Computed values

formula, space group, case, method, remark, result
an O vacancy near the interface of SiO2 on the polar faces of 4H-SiC (model 3), -, "1.1 Å into the amorphous SiO2 from interface 1, the Si face, (0001), of 4H-SiC against SiO2, at a site bonded to 2 Si", DFT-HSE06, one site in one model; a metastable level; this method missed its lab check, "vertical +2-to-+1 level measured from the valence band maximum of 4H-SiC 1.88 eV; relaxation energy after the vertical transition from charge +2 to +1 1.10 eV; total mass-weighted displacement, +2/+1 3.4 amu^½ Å"
α-quartz SiO2, "P3_221, no. 154", "vacancy-S pair (VSi–SO), lowest-energy configuration for each charge state", DFT-r2SCAN, depends on the cell's size; not checked against measurements, "rate of change with pressure of E_T − E_V for the (0/-2) level 43 meV/GPa; d(E_C − E_T)/dp, 0/-2 level 50 meV/GPa"
Pt(111)/w-Al0.67Sc0.33N(0001)/Pt(111) capacitor in short circuit, -, "8 cation planes thick, ordered alloy with zigzag chains of the rarer cation, fcc Pt strained to fit the film, single domain, with In in place of all the outermost cations at its top interface, polarized toward the top interface", r2SCAN+rVV10, "not checked against measurements; a band edge is near the Fermi level in r2SCAN+rVV10, so carriers may spill into the film", "zero-field out-of-plane polarisation of the structure at the film centre, referenced to the layered hexagonal structure 112.8 μC/cm2; electric displacement D at the film center 116.6 μC/cm2"
a free-standing (-111) film of 6 cation layers cut from monoclinic (P21/c) Hf0.5Zr0.5O2, -, "Hf and Zr in alternate planes, bare, doped with 1 Ca for Hf and 1 O vacancy per 44 Å² cell, dopants in the outermost cation layer", PBEsol on r2SCAN+rVV10 geometries, not checked against measurements, "doping energy per Ca atom, rock-salt CaO source and m-HfO2 sink -0.607 eV per Ca; doping-induced change in the vacuum level difference (dopant-side surface minus opposite surface) -0.81 eV"
H-terminated Si(110) except at the reaction site, -, "reaction SbH3(g) → SbH2* + H* (dissociative adsorption) at two top atoms that face each other across a trough (bare Si and bare Si), lateral cell area of 1.25 nm²", r2SCAN+rVV10, -, interatomic distance of the newly created Sb-Si bond in the reaction product 2.62 Å; interatomic distance of the newly created H-Si bond in the reaction product 1.49 Å
Si–N bond cleavage in Si(CH3)2(NH2)-NHSiH3 (SiCN cluster model) by HF2⁻ and NH4⁺ in aqueous solution, -, "reactants plus 3 explicit H2O, preformed etchant complex conc. 1 M, associative mechanism", PBE0-D3(BJ)/SMD//B3LYP-D4, "this method missed its lab check; the change with temperature is unreliable; probably overstates the barrier, as another protonated group would leave first; ωB97M-V's Si-N barriers are far below those from measured etch rates", per-bond log10 TST rate (rate in s⁻¹) for 1 M preassociated etchant at T = 80 °C 6.9
MoO2Cl2 on the hydroxylated (001) facet of monoclinic-phase ZrO2 bearing 7.5 bridging OH nm⁻², -, "intact molecule, surface coverage 0.93 nm^-2", RPBE-D3//r2SCAN+rVV10, "not checked against measurements; partly dissociated, with a bond stretched by over 18%; distant slab atoms move, so it may depend on the cell's size", binding energy to the surface (negative if bound) -1.34 eV
polar orthorhombic (Pca21) HfO2 with Ca on 6.25% of the cation sites and Nb on 12.5% of the cation sites, -, "zero stress, single Hf26Nb4Ca2O64 SQS, single domain, axis 1 ∥ long axis, axis 3 ∥ P (fluorite reference)", r2SCAN+rVV10, linear only in small strains, "clamped-ion e33 0.60 C/m2; e33 − e33^(0), with e33^(0) the clamped-ion term -2.05 C/m2; clamped-ion elastic stiffness constant c33 448 GPa"
"aqueous conversion of [Sc(C2H4NO2)(OH)(H2O)4]⁺ (pentagonal bipyramidal, singlet, ligand bound by 1 amine N and 1 carboxyl O) to [Sc(C2H4NO2)(OH)(H2O)3]⁺ (octahedral, singlet, ligand bound by 1 amine N and 1 carboxyl O)", -, "balanced by liquid water; ligand, in any protonation state: glycinate", LC-ωPBE-D3(BJ)/SMD//B3LYP-D4 with no outer waters, not checked against measurements, ΔG° at 25 °C -10.1 kJ mol⁻¹
wurtzite GaN, P63mc, "Ge on Ga's site next to interstitial F, charge 0, Cs symmetry, local vibrational mode: the 7th highest of 8 found about its light atoms, in a phonon gap", DFT-r2SCAN, further local modes may be missing, KE(defect F)/KE(mode) 0.65; proportion of the vibrational mode's kinetic energy carried by an N neighbour 2.39 Å away from the F of the defect (greater share of 2 such neighbours) 0.07; proportion of the vibrational mode's kinetic energy carried by an N neighbour 2.39 Å away from the F of the defect (lesser share of 2 such neighbours) 0.06; fractional contribution to the kinetic energy of the mode from one nitrogen atom located 2.30 Å from the defect fluorine 0.04; fractional contribution to the kinetic energy of the mode from one nitrogen atom located 2.31 Å from the defect fluorine 0.03; angle between the c axis and the displacement of the defect F atom 88 degrees
aqueous-phase scission of the silicon–oxygen bond in Si(OH)2F-OSi(OH)3 (a molecular model for SiO2) by HF, -, "A-type (associative) path, +1 explicit H2O, 1 M etchant", PBE0-D3(BJ)/SMD//B3LYP-D4, this method missed its lab check, Gibbs free energy of the fourth transition state (Si-O bond cleavage) relative to the separated reactants at 25 °C 39.0 kJ mol⁻¹; Gibbs free energy change from the separated reactants to the product complex at 25 °C 10.4 kJ mol⁻¹
"Si3H8* scission to SiH3SiH2SiH2* + H* on Si-terminated RhSi (011) (MnP structure type, axis convention b < a < c) precovered by 8.8 Cl nm⁻²", -, lateral cell area: 1.58 nm², harmonic transition-state theory on r2SCAN+rVV10//rev-vdW-DF2, "the same calculation in rev-vdW-DF2 missed its lab check on clean surfaces' barriers; the barrier may be too low, as DFT didn't follow the whole path", "log10(k_1/s⁻¹), forward step, T = 200 °C 12.7; log10(k_1/s⁻¹), forward step, T = 300 °C 12.7; log10(k_1/s⁻¹), forward step, T = 400 °C 12.8; common logarithm of the rate constant of the back reaction in s⁻¹ per site, at 300 °C and unit coverages -1.3; decadic logarithm of the reactive sticking coefficient at 300 °C in the absence of blocking by the layer 0.0"
CdTe, -, "substitutional Ru impurity at the Cd site (RuCd), spin state with total moment 0 μB for defect charge +2 and 1 μB for defect charge +1", DD-r2SCAN, "from an extrapolated curve; such barriers missed their lab check, and real ones can be far lower", "height of the crossing point above the initial-state minimum in the configuration coordinate diagram, electron capture at q = +2 1.47 eV"
ZrSi2, "Cmcm, no. 63", "Cu diffusion by exchange with a vacancy, on Zr's site, paired with a Zr vacancy, axes c < a < b", RPBE on r2SCAN geometries, the same calculation in r2SCAN missed its lab check, diffusion activation energy at constant vacancy concentration 3.14 eV
bare rutile SnO2(110), -, "ordered monolayer of the carboxylic acid C9H18O2 (R-COOH → RCOO* + H*, R = octyl, H* on a surface anion)", r2SCAN+rVV10 on rev-vdW-DF2 geometries, "not checked against measurements; sensitive to the slab's thickness; a small difference, which magnifies errors; at one density or more, not every molecule is bonded to the surface; at one density or more, protons moved, so the layer isn't quite the equation's product", grafting energy per additional molecule between grafting densities of 3.11 and 4.66 nm⁻² (negative = favourable) -1.5 eV
the reaction CCC* → C2* + C* on Ni(111), -, -, harmonic transition-state theory on optB88-vdW//rev-vdW-DF2, the same calculation in rev-vdW-DF2 missed its lab check on barriers; the surface itself rearranges, "log10(k_1/s⁻¹), forward step, T = 200 °C -2.4; log10(k_1/s⁻¹), forward step, T = 300 °C 0.2; log10(k_1/s⁻¹), forward step, T = 400 °C 2.1"